Calculations on hafnium disulphide (I4_1/amd, tetragonal) with r²SCAN yield a calculated energy band gap of 0.9 eV. Measurements on HfS2 (phase not stated) find a band gap of 2.0 eV (bulk). Calculations on PtGeS (Pmn21) with HSE06 yield a calculated energy band gap of 0.7 eV. Calculations on Zr6FeBi2 (P-62m, hexagonal) with r²SCAN yield a calculated energy band gap of 0.0 eV. Calculations on CsNbMoO6 (Ima2, orthorhombic) with HSE06 yield a calculated energy band gap of 4.0 eV.